Calculated properties

| Compound | Symmetry | Case | Theory | Remark | Result |
|---|---|---|---|---|---|
| GeTe | R3m | polar rhombohedral structure, in tension along [10-1-1], other stresses relaxed | DFT-r2SCAN | - | length of the most stretched Ge–Te bond at 6.9% tensile strain 3.584 angstrom; length of the most stretched Ge–Te bond at 7.5% tensile strain 3.608 angstrom; length of the most stretched Ge–Te bond at 8.8% tensile strain 3.658 angstrom; length of the most stretched Ge–Te bond at 10% tensile strain 3.707 angstrom; length of the most stretched Ge–Te bond at 12.5% tensile strain 3.800 angstrom |
| MoO₂Br₂* → MoOBr₂* + O* on Mo(321) with 10.8 × 10¹⁴ O atoms/cm² present beforehand | - | 1.11 nm² cell | harmonic transition-state theory on RPBE//rev-vdW-DF2 | the layer rearranges into a higher form than its reference, and a lower one may exist; the barrier may be too high, as the path starts above the reactants' lowest state; the saddle has no imaginary mode on a rigid slab; the surface itself rearranges; may be too fast, as any rise to the separated fragments isn't counted | lg(k_fwd/s⁻¹) at 200 °C 3.2; lg(k_fwd/s⁻¹) at 300 °C 4.8; lg(k_fwd/s⁻¹) at 400 °C 5.9 |
| the gas-phase dissociation MoCl5(thf) → MoCl5 + THF | - | thf: tetrahydrofuran | PBE0-D3(BJ)//ωB97X-D3(BJ) | not checked against measurements | BDE at 0 K 0.84 eV |
| ZnSe (F-43m) with Br on 1.56% of the Se sites (3.4×10²⁰ cm⁻³) | - | periodic array of neutral dopants, at the undoped r2SCAN lattice | DFT-r2SCAN | not checked against measurements | shift of the Fermi level relative to the conduction band edge due to spin-orbit coupling (rigid-band undoped host, same electron count) 0.003 eV |
| ZrHfO₄ | P1̄ | Mnᵢ, an ordered alloy | r2SCAN with HSE06 band edges | a lower state may be missing; less sure for a partly filled d or f shell; the host's gap may be too narrow | trap level Et − Ev (+3/+2) 2.22 eV; trap depth Ec − Et (+3/+2) 3.16 eV; trap level Et − Ev (+2/+1) 3.92 eV; trap depth Ec − Et (+2/+1) 1.46 eV |
| m-HfO₂(1̄11) surface with mixed hydroxylation, 2.3 bridging and 2.3 terminal OH per nm² | - | reaction O-H* + SiMe3(NHSiMe3) → O-SiMe3* + SiMe3(NH2) (first ligand exchange), 1.31 nm² cell | ωB97M-V//r2SCAN+rVV10 | not checked against measurements; other bonds change too | overall reaction energy, from separated reactants to separated products -0.99 eV; reaction energy from separated reactants to adsorbed products, before desorption -2.37 eV; desorption energy of the gas-phase product 1.38 eV |
| clean rutile GeO₂ (110) surface | - | ordered monolayer of the phosphonic acid C8H19O3P (R-PO(OH)2 → RPO3H* + H*, R = octyl, H* on a surface anion) | rev-vdW-DF2 | not checked against measurements; sensitive to the slab's thickness; a small difference, which magnifies errors; at one density or more, not every molecule is bonded to the surface; at one density or more, a proton has passed between the heads, so the equation gives their average form | incremental reaction energy per added molecule (3.74 → 4.20 nm⁻², negative if exothermic) -1.9 eV |
| N-for-O substitution in amorphous Ga-Zn oxide with 1 Ga to every 1 Zn | - | at an O site originally bonded to Ga at 1.85 Å, Ga at 1.89 Å, Zn at 1.97 Å | DFT-HSE06 | a learned potential made the glass; not checked against measurements, and a related check on crystals missed; the RPA puts such levels lower in energy; one site in one model; includes a lasting rearrangement of the glass | trap depth Ec − Et (+1/−1) 1.66 eV |
| initially clean Ge(100)-p(2×2) with buckled dimers after adsorption of 9.4 N atoms per nm² | - | reaction 1/2 N2(g) → N(surface), 1.28 nm² cell | HSE06//r2SCAN+rVV10 | r2SCAN+rVV10 missed its lab check on metals; a rebuilt layer, which a real surface needn't reach | ΔEr averaged over the coverage interval starting at 6.2 nm⁻² and ending at this coverage 0.08 eV |
| bare Ru(0001) | - | band of the rock of CH3 bonded to N (mixed with the antisymmetric deformation of CH3 bonded to N; the highest in wavenumber of 3 such; 4 modes per cell) at the reacting site after the step Ti(NMe2)4 → Ti(NMe2)3* + NMe2*, 1.0 nm² cell | rev-vdW-DF2 | not checked against measurements; the product may have lower forms | infrared intensity I⊥ (per cell, field perpendicular to the surface plane) 8.0 km/mol |
| clean amorphous Al₂O₃ surface | - | one impact of a neutral 25 eV Ar atom, incident along the normal, aimed at a point 0.1 Å from the highest Al atom, on a line that passes 0.10 Å from Al 0.5 Å below the top and 1.69 Å from O at the top, slab at 0 K | r2SCAN+rVV10 on r2SCAN geometries | not checked against measurements; one trajectory, not a mean; a learned potential made the glass | energy of the relaxed post-impact slab and all outgoing species at rest, relative to the initial slab plus the isolated projectile 0.43 eV |
| perovskite SrZrO3 with 2 In for Zr and 1 O vacancy in 8 formula units | - | lowest arrangement found, stress-free, space group Pm, pseudocubic axes a ≤ b ≤ c | DFT-PBEsol | the same calculation in r2SCAN+rVV10 missed its lab check | soft-mode frequency (E ∥ a) 102 cm^-1; frequency of the b-polarised soft phonon 142 cm^-1; frequency of the c-polarised soft phonon 227 cm^-1; soft-mode fraction of the ionic dielectric constant along a 0.15; b-axis soft-mode contribution normalized to the b-axis ionic dielectric constant 0.11; relative weight of the soft mode in the phonon part of the permittivity (E ∥ c) 0.16 |
| SiH₃Cl on CO-covered, Si-terminated CoSi₂(111) (CO coverage 3.6 nm⁻²) | - | 1.12 nm² cell | rev-vdW-DF2 | - | Si–H bond length in the adsorbate 1.49 angstrom; Si–Cl bond length in the adsorbate 2.08 angstrom |
| non-crystalline In–Ga–Zn oxide with [In]:[Ga]:[Zn] = 2:1:2 | - | O atom (bonded to 2 In and 1 Zn; 2.67 Å from the defect) at an O vacancy holding two H (charge 0; as two H on metals; the missing O was bonded to 3 In and 1 Zn; nearest metals In at 2.0 Å, Zn at 2.1 Å, In at 2.2 Å, In at 2.3 Å and Zn at 3.6 Å) | LAK on r2SCAN geometries | such values missed their lab check; a learned potential made the glass | C_Q (e²qQ/h) of ¹⁷O 5.55 MHz |
| non-crystalline In–Ga–Zn oxide with [In]:[Ga]:[Zn] = 3:1:1 | - | O atom (bonded to 3 In and 1 Zn; 2.34 Å from the defect) at an O vacancy holding one H (charge +1; as H on metal; the missing O was bonded to 2 In, 1 Ga and 1 Zn; nearest metals Ga at 1.8 Å, Zn at 2.3 Å, In at 2.6 Å, In at 2.9 Å and In at 3.1 Å) | LAK on r2SCAN geometries | such values missed their lab check; a learned potential made the glass | C_Q (e²qQ/h) of ¹⁷O 3.92 MHz |
| gaseous SO2I2 | - | name: diiododioxosulfur | G0W0@ωB97X-D3(BJ)//ωB97X-D3(BJ) | not checked against measurements | EB of occupied level 13 (numbered from the HOMO, degenerate levels grouped) 22.5 eV; EB of occupied level 14 (numbered from the HOMO, degenerate levels grouped) 23.7 eV; EB of occupied level 15 (numbered from the HOMO, degenerate levels grouped) 32.0 eV; EB of occupied level 16 (numbered from the HOMO, degenerate levels grouped) 34.8 eV |
| rock salt PbSe | - | La_{Pb} | r2SCAN+rVV10 | - | shortest La–Se separation, defect charge +1 3.01 angstrom; Δr(La) from the lattice site, q = +1 0.01 angstrom |
| initially bare Si(100), with buckled dimers (p(2×2)), after adding 13.5 F per nm² | - | one impact of a neutral 75 eV Ar atom, incident along the normal, aimed at a point 0.1 Å from the middle of the widest gap between the top atoms, on a line that passes 1.44 Å from F 0.5 Å below the top and 0.89 Å from Si 3.5 Å below the top, slab at 0 K, depths below the host's highest atom, negative above it | r2SCAN molecular dynamics | one trajectory, not a mean | projectile kinetic energy at 21.5 fs 65.69 eV; projectile kinetic energy at 25.1 fs 62.68 eV; projectile kinetic energy at 32 fs 19.44 eV; projectile kinetic energy at 49.4 fs 3.48 eV; projectile kinetic energy at 166.3 fs 0.94 eV; projectile kinetic energy at 343.3 fs 0.12 eV |
| near-interface H interstitial in the o-HfO₂(100)/a-Al₂O₃ stack | - | 3.6 Å into the amorphous Al2O3 from interface 1, bonded to 1 O at charge +1, bonded to 2 Al at charge -1, Fermi level at the VBM of orthorhombic HfO2, against H2 molecules | DFT-HSE06 | one site in one model; includes a wider rearrangement of the stack; not checked against measurements | E_form(q = +1) -3.10 eV |
| clean C54 TiSi₂(001) surface | - | Cl atom (bonded to Ti of the surface; one of 2 alike) of reacted SOCl2 (split into S (on Si and Ti), O (on Si and Ti) and 2 × Cl (on Ti)), coverage 0.64 per nm² | r2SCAN ΔSCF on r2SCAN+rVV10 geometries | its lab check passed, but had no case like this; the thin slab distorts; the surface is metastable, as it has a lower form; other products may be lower | Cl 2p3/2 core-level binding energy relative to EF (calibrated against one experimental peak) 197.94 eV |
| one Pb atom on free-standing monolayer 1H-WSe2 with a vacancy of one W and all its six Se neighbours | - | where it lands, in a periodic sheet of 74 atoms | r2SCAN+rVV10 | - | E_HOMO − E_vac (atom side) -5.29 eV; LUMO energy relative to the vacuum level on the atom's side -4.97 eV |
| reaction of Hf(CH₃O)₃I with HI to form Hf(CH₃O)₂I₂ and CH₃OH in the gas phase | - | - | ωB97M-V//ωB97X-D3(BJ) | - | Eckart κ(T) for the highest transition state at T = 100 °C 1; Eckart κ(T) for the highest transition state at T = 200 °C 1; Eckart κ(T) for the highest transition state at T = 300 °C 1; Eckart κ(T) for the highest transition state at T = 400 °C 1 |
| hydroxylated anatase TiO₂ (001) facet with 4.7 singly coordinated OH groups per nm² | - | surface O atom (bonded to O and 3 Ti; 2.0 Å below the adsorbate-free surface's top heavy atom) beside reacted XeF2 (split into Xe (with no bond to the surface) and 2 × F (on Ti)), coverage 0.78 per nm² | r2SCAN ΔSCF on r2SCAN+rVV10 geometries | its lab check passed, but had no case like this; the real surface's full reconstruction is left out; other products may be lower | EB(O 1s) (adsorbate-free surface E_vac = 0, calibrated to one experimental line) 538.19 eV; EB(O 1s) − EB(substrate O 1s) 2.54 eV; O 1s initial-state shift vs. the substrate line 2.02 eV; final-state component of the O 1s CLS (referenced to the substrate line) 0.52 eV |
| bare Ag(111) | - | ordered monolayer of the sulfonic acid C6H6O3S (R-SO3H → RSO3* + ½ H2, R = phenyl) | rev-vdW-DF2 | this kind of calculation missed its lab check | optimal packing density among 3.47, 3.97 and 4.63 (lowest energy per molecule) 4.63 molecules/nm² |
| non-crystalline In–Ga–Zn oxide with [In]:[Ga]:[Zn] = 2:1:3 | - | Ga atom (bonded to 4 O; to 5 O without the defect; 2.28 Å from the defect) at an O vacancy (charge +2; the missing O was bonded to 1 In, 1 Ga and 2 Zn; nearest metals Zn at 2.2 Å, Ga at 2.3 Å, Zn at 2.4 Å, In at 2.6 Å and Zn at 3.4 Å) | LAK on r2SCAN geometries | such values missed their lab check; a learned potential made the glass | NQCC C_Q for Ga-71 17.7 MHz |
| the gas-phase protolysis SiCl2(CH3)(N(CH3)2) + HCl → SiCl3N(CH3)2 + CH4 | - | - | transition-state theory with Eckart tunneling on ωB97M-V//ωB97X-D3(BJ) | this method missed its lab check on rates | log10 of the reaction efficiency k/k_coll at 100 °C in the high-pressure limit -31.7; log10 of the reaction efficiency k/k_coll at 200 °C in the high-pressure limit -26.0; log10 of the reaction efficiency k/k_coll at 300 °C in the high-pressure limit -22.3; log10 of the reaction efficiency k/k_coll at 400 °C in the high-pressure limit -19.7 |
| SiO₂/Si₀.₇₅Ge₀.₂₅(110) interface with the Si₀.₇₅Ge₀.₂₅ strained to Si | - | Si dangling bond (backed by three Si, a centre of the Pb family) near the interface, 0.7 Å into the Si0.75Ge0.25 from interface 2, total charge 0, reaction: Si• + HF → Si-F + H | r2SCAN+rVV10 | one path at one site in one model; the released atom ends up bonded, not free; not checked against measurements | forward energy barrier 0.94 eV; reverse reaction barrier 1.21 eV; energy of the final state relative to the initial state -0.27 eV |
| reaction H2* → 2 H* on Si-terminated MnP-type RhSi(011) (axes b < a < c) precovered with 15.2 H per nm² | - | 1.58 nm² cell | rev-vdW-DF2 | this method missed its lab check on clean surfaces' barriers | forward activation barrier from the adsorbed reactant 0.32 eV; reverse barrier height, Eb,rev, from products at infinite separation on the surface 0.12 eV; ΔETS relative to the clean surface (gas-phase reference for both) 0.10 eV |
| interstitial H near the Si₃N₄/Si(111) interface | - | 4.1 Å into the Si from interface 2, bonded to 2 Si at charge +1, bonded to 1 Si at charge -1, Fermi level at the VBM of Si, against H2 molecules | HISS | one site in one model; not checked against measurements | E_form(q = +1) 0.45 eV; E_form(q = 0) 1.56 eV |
| polar Pca2₁ HfO₂ containing Nd on 6.25% of cation sites together with compensating O-site vacancies on 1.56% of O sites | - | (111) film at 0% biaxial strain, one quasi-random Hf30Nd2O63 cell, uniform polarization reversal through the tetragonal structure | DFT (LDA) | the same calculation in r2SCAN+rVV10 missed its lab check; the tetragonal structure is distorted; real films switch at far lower fields | intrinsic Ec from the steepest slope of the path (forward) 20.8 MV/cm; Ec,int from the path's maximum slope, backward direction 17.2 MV/cm |
| an extra Ta atom in amorphous Cu50Zr50 | - | relaxed from the largest voids, mean over sites | RPBE on r2SCAN geometries | the same calculation in r2SCAN missed its lab check; a learned potential made the glass; single hops understate the barrier to diffusion | minimum single-hop barrier 0.84 eV |
| clean (111)-oriented Cu₂O surface | - | C atom (in C6H16NSi; bonded to 3 H and C; one of 4 alike) of reacted SiH3(NiPr2) (split into C6H16NSi (on Cu and O) and H (on Cu)), coverage 0.81 per nm² | r2SCAN on r2SCAN+rVV10 geometries | another termination may be more stable; the surface is metastable, as it has a lower form; includes a rearrangement of the slab; other products may be lower | ground-state QTAIM charge of C 0.03 e; QTAIM charge of C in the presence of the core hole, including the hole's charge -1.11 e; ΔN_Bader of the adsorbate (core-hole state minus ground state, overestimates charge transfer) 0.15; spread of initial-state C 1s binding-energy shifts over like sites (maximum minus minimum) 0.13 eV |